- (0001)-oriented LaF3 surface, ligand transfer F* + SnCl4 → Cl* + SnFCl3, which hands Cl to a top La atom (originally bonded to 9 F), 1.33 nm² slab cell: r2SCAN+rVV10 Cl-La distance at the transition state (a bond that the reaction forms) 2.71 Å, Sn-F distance at the transition state (a bond that the reaction forms) 2.24 Å, Sn-Cl distance at the transition state (a bond that the reaction breaks) 3.24 Å, lower bound on the transition state's imaginary frequency 57 cm-1